Simulation summary

[PET-MAD-S 1.6+D3(BJ) (machine-learned potential)] C7H7NO3S [P-1], at 2 GPa (remark: without LO-TO splitting): highest optical phonon frequency at Γ = 3244 cm-1
[DFT (r2SCAN)] NbPd3Zn2 [P4/mmm, tetragonal]: formation energy per atom = -0.51 eV atom⁻¹